HSE06 gives a Ga dangling bond (two Sb and one O neighbours) near the interface of Al2O3 on Ga-terminated GaSb(001) (0.0 Å into the GaSb from interface 1, the upper cation-terminated (001) face of GaSb against Al2O3) (remark: one site in one model; a metastable level; this method failed its lab check on Si and SiC) a thermodynamic charge transition level ε(+1/0) referenced to the GaSb valence band maximum of 0.45 eV and a thermodynamic charge transition level ε(0/-1) referenced to the GaSb valence band maximum of 0.28 eV.